Calculated properties

According to HSE06, W substituting for Mn in Mn2AlB2 MAB phase in Cmmm (1 in 10) (remark: doubtful: it includes the strain energy of another functional's geometry) has a substitution energy of -3.41 eV. According to r2SCAN, Pt substituting for Pd (site 2 of 3) in Ba2Pd4SnSb3 in C222 (1 in 12) has a substitution energy of 0.01 eV. At the MACE-MPA-0 (machine-learned potential) level, a Ge atom occupying an As lattice site in Cu5SnAs in P4/mmm (1 out of 4) (remark: doubtful: it relaxed to a cell whose proportions differ from the given one's by over 8%) shows a substitution energy of 0.12 eV. According to SevenNet-0 (machine-learned potential), an Ir atom occupying a Nb lattice site (site 1 of 3) in Nb5Si3 in Fmmm (1 out of 20) has a substitution energy of -0.40 eV. At the r2SCAN level, a Ga atom occupying a Zn lattice site (site 1 of 3) in YbZn11 in I41/amd (1 out of 22) shows a substitution energy of 0.25 eV. According to vdW-DF, a Sn atom occupying a Si lattice site (5-fold site) in Sr2Au4ZnSi3 in C222 (1 out of 9) (remark: doubtful: it includes the strain energy of another functional's geometry) has a substitution energy of -0.07 eV. At the SCAN+rVV10 level, a Pb atom occupying a Sn lattice site (site 2 of 2) in ordered Sn0.6Ge0.4Se2 in P-3m1 (1 out of 9) (remark: doubtful: it includes the strain energy of another functional's geometry) shows a substitution energy of 1.35 eV. According to r2SCAN, an Ag atom occupying a Pd lattice site (site 4 of 4) in YPd9In2 in P4/mmm (1 out of 18) has a substitution energy of 0.23 eV. At the PBEsol level, a Zr atom occupying a Ta lattice site in Ti3TaIn2C2 in P3m1 (1 out of 4) shows a substitution energy of -0.28 eV. At the BLYP level, a Se atom occupying a B lattice site in Sc2TiRh5B2 in P4/mbm (1 out of 8) (remark: doubtful: it includes the strain energy of another functional's geometry) shows a substitution energy of 1.81 eV. At the PET-MAD-S 1.6 (machine-learned potential) level, S substituting for Se (10-fold site) in Sr2Bi2O2Se3 in C2/m (1 in 9) shows a substitution energy of -0.15 eV. At the PBEsol level, Ta substituting for Al (6-fold site) in Pt2Al3 in P-3m1 (1 in 18) shows a substitution energy of 2.33 eV.